According to r²SCAN, substitutional Co on the Ga site (6-fold site) in a sheet of Ga₂S₃ (digallium trisulfide) (substituted fraction x = 1/16) has a unit-cell parameter a of 3.615 angstrom, a lattice parameter b of 5.928 angstrom, a vertical height h between the lowest and highest atoms of 6.826 angstrom, a ⟨d⟩ from the doped site to its 6 NNs of 2.331 angstrom and a change in the in-plane area per atom of -1.014 %.
At the GGA-PBEsol level, substitutional Zn on the Ag site in AgCu₇ (space group Fmmm, no. 69) (substituted fraction x = 1/4) shows a density of states N(E) averaged over approximately EF ± 0.4 eV of 0.298 states/eV per atom.
According to PET-OMAD-S (machine-learned potential), a neutral Ge vacancy (site 4 of 7) in SnSi6Ge7 (space group Cm) (42-atom cell, from the pure elements) has a defect formation energy of 1.61 eV.
At the GGA-PBEsol level, CsRbSb₂S₄ (space group C2, no. 5) (remark: without LO-TO splitting) shows a top zone-centre optical mode of 334 cm⁻¹.
According to GGA-PBEsol, the (112̄0) surface of MoPd₃ (space group R3̄m, no. 166) (8.2 Å thin film) has a γ_surf of 2.19 J m⁻².
According to LDA, B19 TiAu (space group Pmma, no. 51) has a net magnetization of 0.23 μB per atom.
According to HISS, the neutral Ar interstitial in Na₃PuO₄ (space group Fmmm, no. 69) (32 atoms per supercell) has a calculated largest Eg near the Fermi energy of 1.917 eV, a calculated energy gap between occupied and unoccupied states of 0.641 eV, a total spin magnetic moment of the cell of 12 Bohr magnetons and a maximum site-projected spin moment of 2.844 Bohr magnetons.
At the MACE-MPA-0+D3(BJ) (machine-learned potential) level, CaOBr (space group C2/m, no. 12) shows a formation energy per atom of -2.32 eV/atom.